DFT results

[r2SCAN shifted to the HSE06 gap] KPu(AsO4)2 in C2/m: refractive index n (λ → ∞) = 1.84, clamped-ion dielectric permittivity ε(∞) = 3.39, refractive index at a wavelength of 589 nm = 1.98, long-wavelength refractive-index anisotropy = 0.052, birefringence Δn at 589 nm = 0.039, absorption threshold for vertical transitions at α = 1 μm⁻¹ = 2.40 eV
[r2SCAN+U shifted to the HSE06 gap] CePuCl₆ in P6̄: refractive index n (λ → ∞) = 1.84, clamped-ion dielectric permittivity ε(∞) = 3.39, refractive index at a wavelength of 589 nm = 1.87, long-wavelength refractive-index anisotropy = 0.050, birefringence Δn at 589 nm = 0.058, constringence = 39
[r2SCAN shifted to the HSE06 gap] LuNb₃(PO₄)₆ in R3: refractive index n (λ → ∞) = 1.77, clamped-ion dielectric permittivity ε(∞) = 3.12, refractive index at a wavelength of 589 nm = 1.81, long-wavelength refractive-index anisotropy = 0.013, birefringence Δn at 589 nm = 0.015, constringence = 25
[r2SCAN+rVV10 shifted to the HSE06 gap] KTl₂UBr₈ in P2/m: refractive index n (λ → ∞) = 2.03, clamped-ion dielectric permittivity ε(∞) = 4.12, refractive index at a wavelength of 589 nm = 2.22, long-wavelength refractive-index anisotropy = 0.129, birefringence Δn at 589 nm = 0.114, absorption threshold for vertical transitions at α = 1 μm⁻¹ = 1.61 eV